1. delta-niobium nitride: DFT-PBEsol density of states within about 0.4 eV of the Fermi energy 0.444 states/eV per atom, highest Gamma-point phonon wavenumber of the calculated cell 468.3 1/cm
2. inverse Heusler Mn₂CoSi: DFT (r2SCAN) (remark: doubtful) density of states within about 0.2 eV of the Fermi energy 0.455 states/eV per atom, average Fermi velocity 2.638 10⁵ m/s, spin polarization ratio near the Fermi energy 100 %, largest local spin magnetic moment μ_spin 3.166 Bohr magnetons
3. Ga1 Rh1 V1 (I4mm): HSE03 density of states within about 0.2 eV of the Fermi energy 0.561 states/eV per atom, average Fermi velocity 4.022 10⁵ m/s
4. Br1 I2 Sc1 (Cm): r²SCAN+D3(BJ) V/N 43 Å^3/atom